With r²SCAN+rVV10, we obtain for the reaction Al-O-H* + Zr(NMe2)4 → Al-O-Zr(NMe2)3* + HNMe2 (next cycle's ligand exchange; following O-H* + AlMe3 → O-AlMe2* + CH4 and then O-AlMe2* + H2O → O-AlMe(OH)* + CH4 and then O-AlMe(OH)* + H2O → O-Al(OH)2* + CH4; the grafted Al is bonded to one O and one OH of the surface) on α-cristobalite SiO<sub>2</sub>(101) surface with 4.9 single silanol groups/nm² (cell area 1.63 nm²) (remark: not checked against measurements; includes a rearrangement of the surface; the starting surface has a lower form) an adsorption energy before reaction (negative if bound) of -2.27 eV.

Calculations on the reaction NH2(g) + H* → NH3(g) (abstraction by a radical) at a surface Si atom on H-covered 3C-SiC(001)(2×1) (1.52 nm² supercell) with rev-vdW-DF2//r²SCAN+rVV10 (remark: not checked against measurements; an electron probably moves on adsorption; other bonds change too; the surface has already gained unpaired spins) yield an adsorption energy before reaction (negative if bound) of -1.96 eV.

Calculations on the etch step (*N)2(*NH)SiH + H2O(g) → (*N)2SiH(OH)···*NH2 (H2O adding across the Si-N back bond (to *NH)) on β-Si3N4(0001) with 6.0 Si-H and 6.0 NH per nm² (1.50 nm² cell) with HSE06-D3(BJ)//r²SCAN+rVV10 (remark: not checked against measurements) yield an adsorption energy before reaction (negative if bound) of -0.38 eV and a reaction energy (from the separated reactants to the product) of 0.57 eV.

With rev-vdW-DF2//r²SCAN+rVV10, we obtain for the reaction O-H* + SnMe4 → O-SnMe3* + CH4 (first ligand exchange) on hydroxylated α-Al2O3(0001), with 15.3 bridging OH per nm² (1.37 nm² cell) (remark: not checked against measurements) an adsorption energy before reaction (negative if bound) of -0.45 eV, a reaction energy (from the separated reactants to the separated products) of -0.85 eV, a reaction energy (from the separated reactants to the separated products, at the best site found) of -0.92 eV, a reaction energy (from the separated reactants to the adsorbed products, before desorption) of -1.04 eV and a desorption energy of the gaseous product of 0.19 eV.

With HSE06-D3(BJ)//r²SCAN+rVV10, we obtain for the reaction WF6 → WF5* + F* (dissociative adsorption) on bare monoclinic WO3(001) (1.08 nm² cell) (remark: not checked against measurements) an adsorption energy before reaction (negative if bound) of -0.68 eV, a reaction energy (from the separated reactants to the product) of -0.30 eV and a reaction energy (from the separated reactants to the product, at the best site found) of -0.49 eV.

Calculations on the ligand transfer F* + Si(CH3)3(NMe2) → NMe2* + SiF(CH3)3, which hands NMe2 to a top In atom (originally bonded to 3 O and 3 F) on fluorinated bixbyite In<sub>2</sub>O<sub>3</sub>(111) with 3.4 F/nm² (1.78 nm² supercell) with rev-vdW-DF2//r²SCAN+rVV10 (remark: not checked against measurements; the reagent may bind far more strongly at the surface's O) yield an adsorption energy before reaction (negative if bound) of -0.82 eV.

With r²SCAN+rVV10, we obtain for the reaction CCl4(g) → CCl3* + Cl* (dissociative adsorption; CCl3 goes to the As atom and Cl to the Ga atom) at two bonded surface atoms (bare Ga and bare As) on clean GaAs(111)A-(2×2) surface (1.66 nm² supercell) (remark: not checked against measurements) an adsorption energy before reaction (negative if bound) of -0.42 eV and a reaction energy (from the separated reactants to the product) of -0.81 eV.

With HSE06-D3(BJ)//r²SCAN+rVV10, we obtain for the etch step SOCl2(g) → Cl (on 1 Ga) + SOCl (on 1 Ga and 1 N) (SOCl2 breaking its S-Cl bond) on clean GaN(10-10) surface (cell area 0.99 nm²) (remark: not checked against measurements) an adsorption energy before reaction (negative if bound) of -0.71 eV.

Calculations on the etch step (*Ge)2(*GeBr)GeBr + Br(g) → Ge-Br-Ge, with the radical bridging the two atoms whose bond has parted (Br• breaking the Ge-Ge dimer bond) on Ge(100)-(2×1):Br with one Br on each dimer atom (1.28 nm² supercell) with r²SCAN+rVV10 (remark: not checked against measurements; its electronic state is in doubt; without the halogen atom's spin-orbit coupling) yield an adsorption energy before reaction (negative if bound) of -0.40 eV.

With ωB97M-V//r²SCAN+rVV10, we obtain for the reaction C2H2(g) → C2H2* (addition to dangling bonds; one C atom bonds to each site) at two top atoms that face each other across a trough (bare C and bare C) on otherwise hydrogen-terminated diamond(110) (1.07 nm² supercell) (remark: not checked against measurements) an adsorption energy before reaction (negative if bound) of -0.28 eV and a reaction energy (from the separated reactants to the product) of -5.04 eV.

With ωB97M-V//r²SCAN+rVV10, we obtain for the reaction GaEt3 → GaEt2* + Et* (dissociative adsorption) on clean monoclinic HfO<sub>2</sub>(-111) (1.31 nm² supercell) (remark: not checked against measurements) an adsorption energy before reaction (negative if bound) of -1.95 eV, a reaction energy (from the separated reactants to the product) of -1.48 eV and a reaction energy (from the separated reactants to the product, at the best site found) of -1.75 eV.

With rev-vdW-DF2//r²SCAN+rVV10, we obtain for the etch step Cl(g) → Cl (on its neighbour Si), with none of the surface's bonds parted (the first reaction of Cl• near the Si-Si back bond of (*Si)2(*SiCl)SiCl; doped with As; As in place of a subsurface Si, two bonds from the site) on Si(100)-(2×1), with one Cl on each dimer atom (1.18 nm² cell) (remark: not checked against measurements; without the halogen atom's spin-orbit coupling) an adsorption energy before reaction (negative if bound) of -0.92 eV.